Zn5PtPd6 in Immm, No. 71
functional: r²SCAN
mean Bader charge (Pd): -0.35 e
mean Bader charge (Pt): -0.53 e
mean Bader charge (Zn): 0.52 e

Ag3Mn(PO4)2 in P-1
functional: r2SCAN+U
mean Bader charge (Ag): 0.67 e
mean Bader charge (Mn): 1.96 e
mean Bader charge (P): 3.87 e
mean Bader charge (O): -1.46 e

MnCrB in Fddd, No. 70
functional: r²SCAN
mean Bader charge (Cr): 0.57 e
mean Bader charge (Mn): 0.41 e
mean Bader charge (B): -0.98 e

Au2Cu3Si in Cm, No. 8
functional: r²SCAN
mean Bader charge (Cu): 0.19 e
mean Bader charge (Au): -0.57 e
mean Bader charge (Si): 0.56 e

Pd6Ca8Sr in R-3, No. 148
functional: r²SCAN
mean Bader charge (Sr): 1.23 e
mean Bader charge (Ca): 1.28 e
mean Bader charge (Pd): -1.91 e

HfCu2Sr2S5 in C2/m, No. 12
functional: r²SCAN
mean Bader charge (Sr): 1.54 e
mean Bader charge (Cu): 0.47 e
mean Bader charge (Hf): 2.22 e
mean Bader charge (S): -1.25 e

Al2IrHf6 in P-62m, No. 189
functional: r²SCAN
mean Bader charge (Hf): 0.90 e
mean Bader charge (Ir): -2.69 e
mean Bader charge (Al): -1.35 e

Ce2PH4 in R-3m
functional: r²SCAN
mean Bader charge (Ce): 1.81 e
mean Bader charge (P): -1.34 e
mean Bader charge (H): -0.57 e

HgRb6Br8 in R-3, No. 148
functional: r2SCAN+rVV10
mean Bader charge (Rb): 0.84 e
mean Bader charge (Hg): 0.78 e
mean Bader charge (Br): -0.73 e

Y8AgGe5 in I-4
functional: r²SCAN
mean Bader charge (Y): 1.59 e
mean Bader charge (Ag): -1.79 e
mean Bader charge (Ge): -2.18 e

Ag5Br5Cl2 in P-1, No. 2
functional: r2SCAN+rVV10
mean Bader charge (Ag): 0.63 e
mean Bader charge (Br): -0.40 e
mean Bader charge (Cl): -0.57 e

C5H16N2O10Te2V2 in P-1, No. 2
functional: r2SCAN+U+rVV10
mean Bader charge (N): -1.16 e
mean Bader charge (H): 0.21 e
mean Bader charge (V): 2.27 e
mean Bader charge (C): 0.13 e
mean Bader charge (O): -1.11 e
mean Bader charge (Te): 2.45 e